Simulation summary

Within detailed balance with unit sticking on optB88-vdW//rev-vdW-DF2, CH3OH adsorbed on Si-terminated PtSi(011) (axes b < a < c) (remark: the same calculation in rev-vdW-DF2 missed its lab check on binding energies) is found to have a log10 of the desorption rate constant in s⁻¹ (200 °C) of 8.4, a log10 of the desorption rate constant in s⁻¹ (300 °C) of 9.7 and a log10 of the desorption rate constant in s⁻¹ (400 °C) of 10.6. Within detailed balance with unit sticking on rev-vdW-DF2, IrF5 adsorbed on the Al/Ir-terminated IrAl(110) surface (remark: this method missed its lab check on binding energies; some starts fell apart, so it may be short-lived) is found to have a log10 of the desorption rate constant in s⁻¹ (200 °C) of -43.8, a log10 of the desorption rate constant in s⁻¹ (300 °C) of -32.8 and a log10 of the desorption rate constant in s⁻¹ (400 °C) of -25.2. Within detailed balance with unit sticking on optB88-vdW//rev-vdW-DF2, Al(N(CH3)2)3 adsorbed on Al/Ni-terminated NiAl(110) (remark: the same calculation in rev-vdW-DF2 missed its lab check on binding energies) is found to have a log10 of the desorption rate constant in s⁻¹ (200 °C) of -8.6, a log10 of the desorption rate constant in s⁻¹ (300 °C) of -3.7 and a log10 of the desorption rate constant in s⁻¹ (400 °C) of -0.4. CH3NH2 adsorbed on Si-terminated ZrSi2(021) (axes c < a < b) was studied in detailed balance with unit sticking on RPBE//rev-vdW-DF2 (remark: the same calculation in rev-vdW-DF2 missed its lab check on binding energies), where its log10 of the desorption rate constant in s⁻¹ (200 °C) equals 12.9, its log10 of the desorption rate constant in s⁻¹ (300 °C) equals 13.5 and its log10 of the desorption rate constant in s⁻¹ (400 °C) equals 13.9. Al(N(CH3)2)2Cl adsorbed on the Al/Co-terminated CoAl(110) surface was studied in detailed balance with unit sticking on rev-vdW-DF2 (remark: this method missed its lab check on binding energies), where its log10 of the desorption rate constant in s⁻¹ (200 °C) equals -7.4, its log10 of the desorption rate constant in s⁻¹ (300 °C) equals -2.7 and its log10 of the desorption rate constant in s⁻¹ (400 °C) equals 0.5. BH3 adsorbed on Ru(10-15) was studied in detailed balance with unit sticking on RPBE//rev-vdW-DF2 (remark: the same calculation in rev-vdW-DF2 missed its lab check on binding energies), where its log10 of the desorption rate constant in s⁻¹ (200 °C) equals -8.1, its log10 of the desorption rate constant in s⁻¹ (300 °C) equals -3.8 and its log10 of the desorption rate constant in s⁻¹ (400 °C) equals -0.9. MoF5 on Si-terminated Mo5Si3(110) was studied in detailed balance with unit sticking on optB88-vdW//rev-vdW-DF2 (remark: the same calculation in rev-vdW-DF2 missed its lab check on binding energies; some starts fell apart, so it may be short-lived), where its log10 of the desorption rate constant in s⁻¹ (200 °C) equals -8.9, its log10 of the desorption rate constant in s⁻¹ (300 °C) equals -4.0 and its log10 of the desorption rate constant in s⁻¹ (400 °C) equals -0.7. Within detailed balance with unit sticking on rev-vdW-DF2, MoCp(CO)2(NO) adsorbed on Mo(321) (remark: this method missed its lab check on binding energies) is found to have a log10 of the desorption rate constant in s⁻¹ (200 °C) of -46.7, a log10 of the desorption rate constant in s⁻¹ (300 °C) of -34.9 and a log10 of the desorption rate constant in s⁻¹ (400 °C) of -26.6. IrF5 on the silicon-terminated IrSi(011) surface, Miller index referred to axes b < a < c was studied in detailed balance with unit sticking on rev-vdW-DF2 (remark: this method missed its lab check on binding energies; some starts fell apart, so it may be short-lived), where its log10 of the desorption rate constant in s⁻¹ (200 °C) equals -41.7, its log10 of the desorption rate constant in s⁻¹ (300 °C) equals -31.2 and its log10 of the desorption rate constant in s⁻¹ (400 °C) equals -23.9. adsorbed SiHI3 on silicon-terminated MoSi2(10-11) (hexagonal polymorph) was studied in detailed balance with unit sticking on r²SCAN+rVV10//rev-vdW-DF2 (remark: the same calculation in rev-vdW-DF2 missed its lab check on binding energies), where its log10 of the desorption rate constant in s⁻¹ (200 °C) equals 10.5, its log10 of the desorption rate constant in s⁻¹ (300 °C) equals 11.6 and its log10 of the desorption rate constant in s⁻¹ (400 °C) equals 12.3. SiHCl3 adsorbed on Ni-terminated δ-Ni2Si(100) (axes b < a < c) was studied in detailed balance with unit sticking on rev-vdW-DF2 (remark: this method missed its lab check on binding energies; some starts fell apart, so it may be short-lived), where its log10 of the desorption rate constant in s⁻¹ (200 °C) equals 0.3, its log10 of the desorption rate constant in s⁻¹ (300 °C) equals 3.1 and its log10 of the desorption rate constant in s⁻¹ (400 °C) equals 5.0. Within detailed balance with unit sticking on optB88-vdW//rev-vdW-DF2, CH3CH2CH2CH3_ads on rhodium (111) (remark: the same calculation in rev-vdW-DF2 missed its lab check on binding energies) is found to have a log10 of the desorption rate constant in s⁻¹ (200 °C) of 8.8, a log10 of the desorption rate constant in s⁻¹ (300 °C) of 10.0 and a log10 of the desorption rate constant in s⁻¹ (400 °C) of 10.7. Within detailed balance with unit sticking on r²SCAN+rVV10//rev-vdW-DF2, TiCl4 on the Si-terminated (111) surface of C54-phase TiSi2 (remark: the same calculation in rev-vdW-DF2 missed its lab check on binding energies) is found to have a log10 of the desorption rate constant in s⁻¹ (200 °C) of 8.9, a log10 of the desorption rate constant in s⁻¹ (300 °C) of 10.1 and a log10 of the desorption rate constant in s⁻¹ (400 °C) of 11.0. SiCl4/t-WSi2(112) (Si-terminated) was studied in detailed balance with unit sticking on r²SCAN+rVV10//rev-vdW-DF2 (remark: the same calculation in rev-vdW-DF2 missed its lab check on binding energies), where its log10 of the desorption rate constant in s⁻¹ (200 °C) equals 11.8, its log10 of the desorption rate constant in s⁻¹ (300 °C) equals 12.3 and its log10 of the desorption rate constant in s⁻¹ (400 °C) equals 12.7. HF_ads on platinum (111) was studied in detailed balance with unit sticking on r²SCAN+rVV10//rev-vdW-DF2 (remark: the same calculation in rev-vdW-DF2 missed its lab check on binding energies), where its log10 of the desorption rate constant in s⁻¹ (200 °C) equals 10.7, its log10 of the desorption rate constant in s⁻¹ (300 °C) equals 11.0 and its log10 of the desorption rate constant in s⁻¹ (400 °C) equals 11.2. SiH4 on Si-terminated Mo3Si(110) was studied in detailed balance with unit sticking on rev-vdW-DF2 (remark: this method missed its lab check on binding energies), where its log10 of the desorption rate constant in s⁻¹ (200 °C) equals 2.0, its log10 of the desorption rate constant in s⁻¹ (300 °C) equals 4.5 and its log10 of the desorption rate constant in s⁻¹ (400 °C) equals 6.2.